{"compound": "rhombohedral PtPd3Bi8", "space_group": "No. 148", "method": "optB86b-vdW", "remark": "doubtful: it includes the strain energy of another functional's geometry", "formation energy [eV per atom]": -0.2}
{"compound": "La2Ru3Ni", "space_group": "R-3m", "method": "r²SCAN", "theoretical band gap [eV]": 0.0}
{"compound": "trigonal ordered Hf0.5Zr0.5SSe", "space_group": "No. 156", "system": "tellurium replacing selenium (site 4 of 4), 1 out of 16", "method": "HISS", "theoretical widest gap near the Fermi level [eV]": 1.161, "theoretical gap between filled and empty levels [eV]": 1.161}
{"compound": "orthorhombic Cd3STe2(100) slab", "space_group": "No. 44", "system": "11.1 Å slab", "method": "PBEsol", "ionization energy [eV]": 5.4}
{"compound": "orthorhombic Ga2Al5BAs8", "space_group": "No. 42", "system": "neutral gallium vacancy defect, 32-atom supercell, elemental reference states", "method": "r²SCAN", "remark": "doubtful", "formation energy [eV]": 3.8}
{"compound": "Sb4Sc3BiSe6Te6", "space_group": "Pm", "method": "PET-OMAD-S+D3(BJ) (machine-learned potential)", "shear modulus (Hill average) [GPa]": 27.29, "Young's modulus (Hill average) [GPa]": 69.10, "highest zone-centre vibration of the computed cell [cm⁻¹]": 258.7, "energy of mixing from Sb2Sc2Se3Te3 and Sb2Bi2Se3Te3 in the R3m structure [meV/atom]": 17.82, "Poisson's ratio (Hill average)": 0.266}
{"compound": "Hf3Ta2NbC6", "space_group": "P-1", "system": "neutral C vacancy (next to 3 Hf, 2 Nb and 1 Ta), 24-atom cell", "method": "r²SCAN", "mean outward shift of the defect site's first shell of neighbours [Å]": 0.064, "largest shift of a host atom [Å]": 0.098}
{"compound": "monoclinic AsSeCl", "space_group": "No. 12", "system": "2D slab, 3 monolayers", "method": "PBEsol+D3", "hole mass (harmonic mean over directions) [m_e]": 0.573}